Computed values

compound; symmetry; case; theory; remark; result
the first intermediate in the aqueous cleavage of the Si-O bond of SiF3-OSiH3 (a cluster model of SiO2) by water; -; "4 further explicit waters, in pure water, associative path; at this point: adduct"; ωB97M-V/SMD//B3LYP-D4; -; "Wiberg bond index (WBI) for the Si-O bond to the departing group 0.68; charge of the central Si in Knizia's intrinsic atomic orbital scheme 2.02 e; IAO charge on the leaving O -1.02 e"
dissociation of SiClF2* into SiF2* and Cl* on the Si-terminated HfSi(210) surface (lattice parameters b < c < a); -; -; rev-vdW-DF2; -; "stretched Si-Cl bond length in the TS geometry (bond breaking) 2.93 Å; ν_imag of the transition state (magnitude, slab frozen) 69 1/cm; net atomic Bader charges summed over the adsorbate in the transition state -0.93 e; ZPE correction to E_a,fwd -0.01 eV"
molybdenum mononitride; Pnma; vacancy-assisted rhodium migration, on Mo's site, paired with a vacancy of Mo, axes b < c < a; r2SCAN; -; "rhodium Bader net charge in the minimum-energy state 0.66 e; Rh magnetic moment in the lowest-energy configuration 0 μB; ΔV_rel (ground state) -4.6 Å^3; minimum Rh-N distance in the ground state 2.05 Å"
2-atom Sn cluster on θ-TaN(0001) with a full layer of NH in the sites of the next N; -; unreacted with the surface; r²SCAN+rVV10; "this method missed its lab check; the program warned about an electronic state; the slab's magnetism may be an artefact; an idealized termination"; E(heaped or upright) − E(flat-lying) 0.50 eV
ordered In0.75Al0.25As; P-43m; palladium atom occupying an indium lattice site, an ordered alloy; r²SCAN+rVV10; -; "minimum Pd–As interatomic distance in charge state 0 2.43 Å; magnitude of the Pd displacement from its lattice site for defect charge 0 0.29 Å"
Mg-Zr co-doped wurtzite GaN with 8.33% Mg and 8.33% Zr on the cation sites; -; (0001) film at 0% biaxial strain, one quasi-random Ga40Mg4Zr4N48 cell, lowest unconstrained path found for polarization reversal in 48 formula units; r2SCAN; not checked against measurements; polarization switching barrier 97.8 meV per formula unit
tantalum metal; Im-3m; Ta-site Ni at an edge dislocation with b ∥ ⟨100⟩, Burgers vector ⟨100⟩, line along ⟨011⟩, glide plane (011), one defect per 9.3 Å of line; PBEsol; -; "shortest interatomic distance to Ni in the bulk crystal 2.79 Å; Lowdin charge of Ni, bulk 0.50 e"
V_O in a-In-Sn-O (In:Sn = 5:1); -; Fermi level at the conduction band minimum, against ½O2; HSE06; "a learned potential made the glass; not checked against measurements"; σ of the defect formation energy E^f over all sampled sites for q = +2 0.68 eV
the reaction Pt(CH3)2(CO)2(g) + 3/2 N2H4(g) → Pt(s) + 2 CO(g) + 2 H2(g) + 3/2 N2(g) + 2 CH4(g); -; -; CCSD(T) with measured sublimation enthalpies; -; ΔH(298 K) of reaction -2.92 eV
amorphous indium gallium zinc oxide with an atomic ratio of In:Ga:Zn = 1:2:1; -; "Ga atom (neighbours O at 1.91, 1.92, 1.94 and 2.02 Å; H at 1.60 Å; nearest metal Ga at 2.93 Å; 1.6 Å from the defect) at an O vacancy holding one H (charge -1; as H on metal; the missing O was bonded to 1 In and 2 Ga; nearest metals Ga at 1.7 Å, Ga at 2.1 Å, Ga at 2.5 Å, In at 3.2 Å and In at 3.4 Å)"; LAK on r²SCAN geometries; "such values missed their lab check; a learned potential made the glass; metals trap two of the electrons, and in HSE06 such forms are almost never as stable as charge +1; includes a lasting rearrangement of the glass"; "⁷¹Ga quadrupole coupling constant (C_Q) 7.9 MHz; electric field gradient asymmetry parameter 0.83"
bare Al(111); -; "C atom (in C11H10Co2O5; bonded to 2 C and 2 Co) of the adsorbed product of the step CCTBA → CO* + C11H10Co2O5* (CCTBA dissociates at its Co-C bond), coverage 0.91 per nm²"; PBEsol ΔSCF on r²SCAN+rVV10 geometries; "its lab check passed, but had no case like this; the product may have lower forms; a charge-transfer final state, so the main line may lie higher"; C 1s binding energy (referenced to the Fermi level, calibrated to one measured line) 284.47 eV
N vacancy with added F near the interface of Si3N4 on the polar faces of GaN; -; 6.0 Å into the GaN from interface 2, the N face, (000-1), of GaN against Si3N4; HSE06; one site in one model; "total spin magnetic moment (q = 0) 0.00 μB; shortest bond length of the F atom, to Ga, charge state 0 1.891 Å; IAO-based partial atomic charge on F at total charge 0 -0.46 e"